Simulation summary

rev-vdW-DF2 run on OOH on the (110) surface of molybdenum precovered with 3.6 PF3 species per nm², A = 1.12 nm² (remark: only a state on top of the layer, and a chemisorbed one may have been missed) finished: O–O bond distance in the adsorbate = 1.34 Å, O–H bond length in the adsorbate = 0.99 Å